{"formula": "TiRhCu(110) surface", "sg": "I4mm", "case": "d_slab = 8.9 Å", "xc": "DFT-r2SCAN", "work function φ [eV]": 4.50}
{"formula": "LaRhGe(110) surface", "sg": "I41md", "case": "d_slab = 7.6 Å", "xc": "rev-vdW-DF2", "work function φ [eV]": 3.64}
{"formula": "ZnAlAsSe", "sg": "R3m", "case": "antimony at the selenium position (SbSe), 1 out of 7", "xc": "PBE0", "computed energy gap between occupied and unoccupied states [eV]": 0.000}
{"formula": "Ba3SiS5", "sg": "P-43m", "xc": "DFT-HSE06", "computed energy gap [eV]": 3.87}
{"formula": "YTaO4", "sg": "I41md", "case": "(110) surface, 12.2 Å film", "xc": "vdW-DF-cx", "remark": "doubtful: it includes the strain energy of another functional's geometry", "surface formation energy [J m⁻²]": 1.12}
{"formula": "MgZn3Se4", "sg": "P-43m", "case": "neutral zinc vacancy (VZn), 32 atoms per supercell", "xc": "DFT (LDA)", "remark": "doubtful: the moment doesn't fit the electron count, so bands are partly filled on this k-mesh", "total spin magnetic moment of the cell [Bohr magnetons]": 0.888, "largest atomic spin magnetic moment [Bohr magnetons]": 0.146}
{"formula": "Ta3AlB8", "sg": "P6/mmm", "case": "titanium at the tantalum position (TiTa) (site 1 of 2), 1 out of 12", "xc": "DFT-r2SCAN", "length of lattice vector a [Å]": 3.042, "lattice parameter c [Å]": 13.41, "mean distance between the dopant and its 12 nearest neighbours [Å]": 2.400, "relative change in volume per atom [%]": -0.479}
{"formula": "Sr2Mg6Sn3", "sg": "P31m", "case": "neutral magnesium on the tin site (MgSn), 33 atoms per supercell", "xc": "r2SCAN+rVV10", "density of states N(E) averaged over approximately E_F ± 0.4 eV [states/eV per atom]": 0.341}
{"formula": "FePt4Pd", "sg": "P4/mmm", "xc": "DFT-PBEsol", "lowest zone-center optical phonon frequency (negative if imaginary) [cm-1]": 58.14}
{"formula": "MoSn2O6", "sg": "P42/mnm", "xc": "MACE-MPA-0 (machine-learned potential)", "V/N [Å³ per atom]": 12.5}
{"formula": "WMo3S7Se", "sg": "Cm", "case": "neutral sulfur vacancy (VS) (site 6 of 7), pure-element reservoirs, 24-atom supercell", "xc": "optB88-vdW", "remark": "doubtful: it includes the strain energy of another functional's geometry", "defect formation enthalpy ΔH_f [eV]": 3.41}
{"formula": "HgZn4Te5(100) surface", "sg": "Imm2", "case": "d_slab = 6.5 Å", "xc": "DFT-PBEsol", "computed smallest direct gap [eV]": 1.546}
{"formula": "Yb4Rh7As6", "sg": "Im-3m", "case": "neutral arsenic vacancy (VAs), pure-element reservoirs, 34-atom supercell", "xc": "PET-OMat-S (machine-learned potential)", "defect formation enthalpy ΔH_f [eV]": 1.71}
{"formula": "infinite-layer CaCuO2", "case": "nickel at the copper position (NiCu), 1 out of 8", "xc": "DFT-PBEsol", "total spin magnetic moment of the cell [Bohr magnetons]": 0.527, "largest atomic spin magnetic moment [Bohr magnetons]": 0.247}
{"formula": "RbMnO4(001) surface", "sg": "Pnma", "case": "d_slab = 7.6 Å", "xc": "DFT-HSE06", "IP [eV]": 8.53}
{"formula": "Pt5S2Se3Te5", "sg": "P3m1", "case": "neutral selenium vacancy (VSe) (site 2 of 3), 60 atoms per supercell", "xc": "MS-PBEl", "density of states N(E) averaged over approximately E_F ± 0.4 eV [states/eV per atom]": 0.317}
{"formula": "Cu2MoWO7", "sg": "P-1", "xc": "DFT-r2SCAN", "hole effective mass (harmonic mean over directions) [m₀]": 1.865, "ΔE_mix vs. P-1 Cu2Mo2O7 and P-1 Cu2W2O7 [meV atom⁻¹]": -3.059}
{"formula": "Co2Sn3(0001) surface", "sg": "P63/mmc", "case": "d_slab = 12.6 Å", "xc": "DFT-PBEsol", "work function φ [eV]": 4.22}
{"formula": "La2Ni3PtSi3Ge", "sg": "P-4m2", "xc": "DFT-r2SCAN", "density of states N(E) averaged over approximately E_F ± 0.4 eV [states/eV per atom]": 0.548, "ΔE_mix vs. P-4m2 La2Ni3PtGe4 and P-4m2 La2Ni3PtSi4 [meV atom⁻¹]": 2.795}
{"formula": "HfTiB4", "sg": "I-4m2", "case": "(100) surface, 6.4 Å film", "xc": "DFT (LDA)", "remark": "doubtful: it includes the strain energy of another functional's geometry", "surface formation energy [J m⁻²]": 4.13}
{"formula": "Y2Ta2C3", "sg": "C2/m", "xc": "DFT-PBEsol", "ΔE_f [eV/atom]": -0.55}
{"formula": "NbFeGe(100) surface", "sg": "Pnma", "case": "d_slab = 12.5 Å", "xc": "HSE03", "remark": "doubtful: it includes the strain energy of another functional's geometry", "surface formation energy [J m⁻²]": 2.73}
{"formula": "TiMo3Se3Te5", "sg": "P1", "case": "neutral titanium on the molybdenum site (TiMo) (next to 1 Se and 5 Te), 24 atoms per supercell", "xc": "rVV10", "remark": "doubtful: it relaxed to a cell whose proportions differ from the given one's by over 8%", "density of states N(E) averaged over approximately E_F ± 0.4 eV [states/eV per atom]": 0.690}
{"formula": "Au2AgZn4(0001) surface", "sg": "R-3m", "case": "d_slab = 13.8 Å", "xc": "DFT-HSE06", "remark": "doubtful", "work function φ [eV]": 4.08}
{"formula": "WRh3", "sg": "Pmmn", "case": "(001) surface, 4.7 Å film", "xc": "rev-vdW-DF2", "density of states N(E) averaged over approximately E_F ± 0.2 eV [states/eV per atom]": 1.477}
{"formula": "MgTe", "case": "(010)-oriented film, with a thickness of about 14 Å", "xc": "DFT (LDA)", "IP [eV]": 5.95}
{"formula": "Sc3Zr3MnSb2", "sg": "P-62m", "case": "neutral antimony vacancy (VSb), pure-element reservoirs, 27-atom supercell", "xc": "DFT-PBEsol", "remark": "doubtful: it relaxed to a cell whose proportions differ from the given one's by over 8%", "defect formation enthalpy ΔH_f [eV]": 3.71}
{"formula": "In2SnS", "sg": "I-42d", "case": "antimony at the tin position (SbSn), 1 out of 8", "xc": "DFT-HSE06", "computed energy gap between occupied and unoccupied states [eV]": 0.000}
{"formula": "Ti2PdZn(100) surface", "sg": "I4/mmm", "case": "d_slab = 7.7 Å", "xc": "PET-MAD-S 1.6 (machine-learned potential)", "surface formation energy [J m⁻²]": 1.87}
{"formula": "Ge3SSeTe", "sg": "P1", "case": "neutral tellurium on the selenium site (TeSe) (3-fold site), pure-element reservoirs, 36-atom supercell", "xc": "optB88-vdW", "remark": "doubtful: it includes the strain energy of another functional's geometry", "defect formation enthalpy ΔH_f [eV]": 0.46}
{"formula": "Rb2ReCl6(111) surface", "sg": "Fm-3m", "case": "d_slab = 11.5 Å", "xc": "DFT-PBEsol", "remark": "not the ground state", "largest atomic spin magnetic moment [Bohr magnetons]": 1.910}
{"formula": "In3GaPSb3", "sg": "R3m", "case": "(11-20) surface, 8.8 Å film", "xc": "HISS", "IP [eV]": 5.27}